DFT results

- Hf3Sn2Se8 (R-3m): HSE06 hybrid DFT calculated Eg (direct) 0.96 eV
- MnNi2As (Fm-3m): r2SCAN meta-GGA cell volume per atom 12 A^3/atom